cadmium hexacyanoruthenate(II) in P-31m, holes in the valence band by r²SCAN+SOC → 300 K Seebeck coefficient when doped to 1e+18 carriers per cubic centimeter 601 uV/K, 300 K Seebeck coefficient when doped to 1e+19 carriers per cubic centimeter 405 uV/K, 300 K Seebeck coefficient when doped to 1e+20 carriers per cubic centimeter 226 uV/K, 300 K Seebeck coefficient when doped to 1e+21 carriers per cubic centimeter 102 uV/K
Y2Se3 in Fddd, holes by r²SCAN+SOC → 300 K Seebeck coefficient when doped to 1e+18 carriers per cubic centimeter 496 uV/K, 300 K Seebeck coefficient when doped to 1e+19 carriers per cubic centimeter 301 uV/K, 300 K Seebeck coefficient when doped to 1e+20 carriers per cubic centimeter 128 uV/K, 300 K Seebeck coefficient when doped to 1e+21 carriers per cubic centimeter 28 uV/K
strontium nitride iodide in R-3m, holes in the valence band by HSE06+SOC (remark: The holes are so heavy that they may hop rather than move in bands, which the calculation assumes) → 300 K Seebeck coefficient when doped to 1e+18 carriers per cubic centimeter 838 uV/K, 300 K Seebeck coefficient when doped to 1e+19 carriers per cubic centimeter 640 uV/K, 300 K Seebeck coefficient when doped to 1e+20 carriers per cubic centimeter 441 uV/K, 300 K Seebeck coefficient when doped to 1e+21 carriers per cubic centimeter 242 uV/K
In4SeS5 in Pmmn, holes by HSE06+SOC → 300 K Seebeck coefficient when doped to 1e+18 carriers per cubic centimeter 543 uV/K, 300 K Seebeck coefficient when doped to 1e+19 carriers per cubic centimeter 347 uV/K, 300 K Seebeck coefficient when doped to 1e+20 carriers per cubic centimeter 168 uV/K, 300 K Seebeck coefficient when doped to 1e+21 carriers per cubic centimeter 59 uV/K